DFT results

* Bi$_2$ZnY$_5$ (Pnma, #62): r2SCAN+rVV10 net spin moment (with spin-orbit coupling) 1.00 μB per formula unit
* Ta$_3$Cr$_5$N$_4$ (P4mm, #99): r²SCAN net spin moment (with spin-orbit coupling) 1.53 μB per formula unit
* GaIr$_2$Ti$_2$Li$_2$Si (P$\bar{4}$m2, #115): r²SCAN net spin moment (with spin-orbit coupling) 0.00 μB per formula unit
* BiAg$_2$Ca$_5$ (I4/mcm, #140): r²SCAN net spin moment (with spin-orbit coupling) 0.46 μB per formula unit